| Compound | Symmetry | System | Functional | Remark | Result |
|---|---|---|---|---|---|
| ScVSb | Pnma | (001) surface, 12.6 Å film | DFT (PBEsol) | - | surface energy 1.72 J/m2 |
| (100)-oriented tetragonal Zn₅S₄Te surface | I4̄, tetragonal | film thickness 4.3 Å | PBEsol+D3 | doubtful: it includes the strain energy of another functional's geometry | surface energy 0.98 J/m2 |
| (101)-oriented tetragonal Cs₂TeCl₄Br₂ surface | I4/mmm, tetragonal | film thickness 12.2 Å | HSE06 hybrid DFT | - | computed band gap 3.23 eV |
| (101)-oriented tetragonal V₅GaGe₂ surface | I4/mcm, tetragonal | film thickness 6.4 Å | HSE06 hybrid DFT | doubtful: it includes the strain energy of another functional's geometry | surface energy 2.18 J/m2 |
| (010)-oriented orthorhombic CsTlCu₂Cl₄ surface | I222, orthorhombic | film thickness 7.9 Å | r2SCAN meta-GGA | - | ionization potential 5.68 eV |
| tetragonal TiIrGa₅ | P4/mmm, tetragonal | Si substitutional on Ga (11-fold site), 5% Si doping | HSE06 hybrid DFT | - | density of states within about 0.4 eV of the Fermi level 0.336 states/eV per atom |
| (101̄0)-oriented trigonal HgBi₂ surface | P3̄m1, trigonal | film thickness 11.7 Å | rVV10 | doubtful: it includes the strain energy of another functional's geometry | surface energy 0.63 J/m2 |
| Ti3RhCo4Ir4 | P2/m | - | PET-OMat-S (machine-learned potential) | - | formation energy -0.52 eV/atom |
| UHg2 | P6/mmm | (11-20) surface, 10.1 Å film | DFT (PBEsol) | - | work function 4.07 eV |
| trigonal Ta₆S₁₁Br | P3, trigonal | dopants far apart | OFR2 | - | density of states within about 0.4 eV of the Fermi level 0.532 states/eV per atom |
| tetragonal ZrPd₂Al₅ | I4/mmm, tetragonal | - | BEEF-vdW | doubtful: it includes the strain energy of another functional's geometry | formation energy -0.68 eV/atom |
| (010)-oriented monoclinic YScTe₃ surface | P2₁/m, monoclinic | film thickness 8.4 Å | HSE06 hybrid DFT | - | computed band gap 1.66 eV |
| rhombohedral AlSnS₂ | R3̄m, rhombohedral | neutral missing S atom, 28 atoms/cell | r2SCAN+rVV10 | - | density of states within about 0.4 eV of the Fermi level 0.122 states/eV per atom |
| orthorhombic MnRe₃Al₂ | Amm2, orthorhombic | - | r2SCAN meta-GGA | - | formation energy -0.20 eV/atom |
| ScIn6GaN8 | Pm | neutral In vacancy (site 5 of 6), 32-atom cell, from the pure elements | r2SCAN meta-GGA | - | formation energy 6.42 eV |
| hexagonal Ba₂SrCl₆ | P6̄2m, hexagonal | - | HSE06 hybrid DFT | - | formation energy -2.72 eV/atom |
| orthorhombic Ca₂Ir₅B₄ | Fmmm, orthorhombic | neutral missing Ir atom (site 1 of 3), 44-site supercell, all Δμ = 0 relative to the elemental phases | PET-OMat-S (machine-learned potential) | - | formation energy 2.92 eV |
| (100)-oriented tetragonal Ru₂NiCuAl₄ surface | I4mm, tetragonal | film thickness 4.0 Å | HSE12s | - | computed band gap 0.00 eV |
| tetragonal Mg₂AgGaS₄ | I4̄2m, tetragonal | - | LAK | - | electron effective mass 0.27 m_e |
| (100)-oriented tetragonal CaZnGa₃ surface | I4̄m2, tetragonal | film thickness 6.2 Å | DFT-LDA | - | work function 4.09 eV |
| tetragonal Co₉B₂Si₄ | I4̄2m, tetragonal | neutral missing Co atom (4-fold site), 30 atoms/cell | HSE06 hybrid DFT | - | density of states within about 0.4 eV of the Fermi level 0.196 states/eV per atom; spin polarisation near the Fermi level 5.78 %; net spin moment of the cell 15.21 μB; largest spin moment on one atom 1.469 μB |
| KNa2Au3C6 | C2/m | - | DFT (PBEsol) | - | static dielectric constant 8.8 |
| γ-indium monoselenide | - | Al substitutional on Se (site 2 of 2), 1/14 substitution | PET-OMat-S+D3(BJ) (machine-learned potential) | - | substitution energy 3.03 eV |
| cubic Ba₂SnBiO₆ | Fm3̄m, cubic | Fe substitutional on Bi, 1/4 substitution | r2SCAN meta-GGA | doubtful | substitution energy -0.95 eV |